r2SCAN gives TaAg2Cu in P4/mmm, #123 an electronic density of states near the Fermi level (within about 0.2 eV) of 0.524 states/eV per atom and a Fermi velocity averaged over the Fermi surface of 5.628 10⁵ m/s.
r2SCAN predicts that La5TlSe4 in I4/m, #87 has an electronic density of states near the Fermi level (within about 0.2 eV) of 0.454 states/eV per atom.
PBEsol predicts that CoCuAl3 in I4mm, #107 has an electronic density of states near the Fermi level (within about 0.2 eV) of 0.523 states/eV per atom.
r²SCAN+rVV10 gives V6OsCo in Pm-3, #200 an electronic density of states near the Fermi level (within about 0.2 eV) of 0.754 states/eV per atom.
r²SCAN+SOC predicts that Ta2Se3 in P21/m, #11 (-1.5% biaxial strain parallel to (100)) has an electronic density of states near the Fermi level (within about 0.2 eV) of 0.352 states/eV per atom.
HISS gives orthorhombic Ag3Sn (+2% biaxial strain parallel to (100)) (remark: doubtful) an electronic density of states near the Fermi level (within about 0.2 eV) of 0.235 states/eV per atom.
r2SCAN predicts that hcp V has an electronic density of states near the Fermi level (within about 0.2 eV) of 1.718 states/eV per atom, a Fermi velocity averaged over the Fermi surface of 3.148 10⁵ m/s and a structural energy difference ΔE relative to the bcc phase of 265.7 meV per atom.
LDA predicts that Ni5Au in P4/mmm, #123 has an electronic density of states near the Fermi level (within about 0.2 eV) of 1.628 states/eV per atom, a spin polarization P close to the Fermi level of -69.41 % and a max. atomic spin moment ms of 0.582 Bohr magnetons.